compound & space group & system & method & calculated min. direct gap [eV] \\
\hline
B4P2AsSb & Pmm2 & +2% uniaxial strain along [001] & GLLB-SC & 1.184 \\
Mg3Hg3S5Se & P3m1, No. 156 & - & DFT (r2SCAN) & 0.503 \\